Computed values

acetic acid adsorbed on bare α-quartz SiO2(0001), closed by siloxane bridges, coverage 0.70 per nm², intact / RPA+rSE@PBEsol//r2SCAN+rVV10 (remark: not checked against measurements) / E$_{slab}$+ads − E$_{slab}$ − E$_{ads}$,free: -0.34 eV